{"compound": "HfZrO₄", "space_group": "P-1", "system": "interstitial aluminum (Alᵢ), chemically ordered alloy", "method": "DFT (r2SCAN)", "dNN(Al–O) at q = +3 [Å]": 1.79, "dNN(Al–O) at q = +1 [Å]": 1.77}
{"compound": "titanium substituting for a single nickel atom 3.8 Å beneath the nickel-terminated (100) surface of delta-Ni₂Si", "system": "b < a < c setting", "method": "rev-vdW-DF2", "remark": "this method missed its lab check on pure metals; the clean slab may be magnetic", "formation energy of substitutional Ti on the Ni site, referenced to solid Ti and ferromagnetic solid Ni [eV]": 0.56}
{"compound": "amorphous SiO₂ with 4.1 OH/nm²", "system": "reaction [C4H9O3P]H* + Mo(NtBu)2(NMe2)2 → [C4H9O3P]Mo(NtBu)2(NMe2)* + HNMe2 (Mo(NtBu)2(NMe2)2 = bis(tert-butylimido)bis(dimethylamido)molybdenum) at a full inhibitor layer of butylphosphonic acid (bound by BuPO3H2 + OH* → PC4H10O3* + H2O; 3.4 per nm²), less one molecule per cell,, 1.45 nm² supercell", "method": "r2SCAN+rVV10", "remark": "not checked against measurements; a lower path may exist; one patch of a glass that a learned potential made; the slab has a lower form; the top may be a constrained point on the way into the layer", "saddle-point energy relative to the isolated reactants [eV]": -0.62}
{"compound": "GeS₂ in the amorphous state", "system": "reaction Ge-S + HF → Ge-F + H-S of one molecule with one Ge-S bond, for one 2.25 Å Ge–S bond chosen for its low-energy transition state, attacked Ge coordinated by 4 S, leaving S by 2 Ge, Ge–S–Ge angle 104°", "method": "r2SCAN on r2SCAN+rVV10 geometries", "remark": "not checked against measurements; a learned potential made the glass; other bonds change too; includes a lasting rearrangement of the glass", "E(pre-reaction complex) − E(empty glass) − E(free molecule) [eV]": -0.02}
{"compound": "wurtzite GaN with 41.7% Er on the cation sublattice", "system": "cell and ions relaxed to zero stress, single Ga₂₈Er₂₀N₄₈ SQS cell", "method": "DFT (LDA)", "remark": "not checked against measurements", "a-axis lattice constant [Å]": 3.405, "unit-cell parameter c [Å]": 5.261}
{"compound": "Cu₂O(100) with bridging OH at an areal density of 5.6/nm², standing in for copper's native oxide", "system": "reaction O-H* + MoCl5 → O-MoCl4* + HCl at a full inhibitor layer of (dimethylamino)trimethylsilane (bound by SiMe3(NMe2) + H* → SiC3H9* + C2H7N; 2.8 per nm²), less one molecule per cell,, 1.43 nm² supercell", "method": "r2SCAN+rVV10", "Bader partial charge on the reacting O atom in the transition-state structure [e]": -1.08, "Bader partial charge on the reacting H atom in the transition-state structure [e]": 0.40, "Bader partial charge on the reacting Mo atom in the transition-state structure [e]": 1.97, "Bader partial charge on the reacting Cl atom in the transition-state structure [e]": -0.37}
{"compound": "indium gallium oxide (amorphous, 1 In per 5 Ga)", "system": "O atom (bonded to 1 In and 2 Ga; 2.64 Å from the defect) at interstitial H (charge -1; as H on metal; nearest metals Ga at 1.7 Å, In at 2.3 Å, Ga at 2.5 Å, In at 2.8 Å and In at 3.1 Å)", "method": "DFT (r2SCAN)", "remark": "such values missed their lab check; a learned potential made the glass; usually not the lowest form at this charge", "¹⁷O quadrupolar coupling constant C_Q [MHz]": 4.07, "EFG tensor asymmetry": 0.42}
{"compound": "SiCl₃F/RuSi(110) (CsCl-type, Ru/Si-terminated)", "method": "optB88-vdW//rev-vdW-DF2", "remark": "the same calculation in rev-vdW-DF2 missed its lab check", "adsorption energy E_ads (negative = bound) [eV]": -0.49, "E_f (vs. HF(g), SiH₄(g), HCl(g), H₂(g)) [eV]": -4.26}
{"compound": "rutile TiO2 with 5 Sn for Ti in 8 formula units", "system": "one quasi-random cell, stress-free, space group Imm2", "method": "DD-PBE0 on r2SCAN+rVV10 geometries", "remark": "not checked against measurements", "computed energy band gap [eV]": 3.78}
{"compound": "underdense amorphous InGaZnO₄ of density 5.53 g/cm³", "system": "O atom (neighbours Zn at 2.05 Å (which has 4 O), In at 2.12 Å (5 O), In at 2.18 Å (3 O), In at 2.22 Å (6 O); 2.9 Å from the defect) at an O vacancy holding one H (charge 0; as H on metal; the missing O was bonded to 3 In and 1 Ga; nearest metals Ga at 1.9 Å, In at 2.3 Å, In at 2.5 Å, In at 2.8 Å and In at 2.9 Å)", "method": "HSE06 on r2SCAN geometries", "remark": "a learned potential made the glass; this form is never the stable one in HSE06", "integrated s spin density within the atom's PAW sphere [electrons]": 0.006, "p-orbital spin population in the atom's PAW sphere [electrons]": 0.061}
{"compound": "Cu", "space_group": "Fm-3m", "system": "(111)[11-2] shear with a fixed superimposed hydrostatic pressure of 4 GPa, other stresses relaxed to their hydrostatic values, stress and strain in excess of the hydrostatic preload", "method": "DFT (r2SCAN)", "strain enthalpy at 1.4% shear strain [meV/atom]": 0.3, "strain enthalpy at 3.5% shear strain [meV/atom]": 1.6, "strain enthalpy at 7% shear strain [meV/atom]": 5.6, "strain enthalpy at 10.5% shear strain [meV/atom]": 11.3, "strain enthalpy at 12.2% shear strain [meV/atom]": 14.4, "strain enthalpy at 14% shear strain [meV/atom]": 17.6}
{"compound": "gas-phase reaction TaCl5(NH2Me) → TaCl5 + MeNH2", "method": "a collision-limit estimate on PBE0-D3(BJ)", "remark": "not checked against measurements", "upper-limit estimate of log10(k∞ / s⁻¹) at T = 200 °C": 4.3, "upper-limit estimate of log10(k∞ / s⁻¹) at T = 300 °C": 6.7, "upper-limit estimate of log10(k∞ / s⁻¹) at T = 400 °C": 8.3}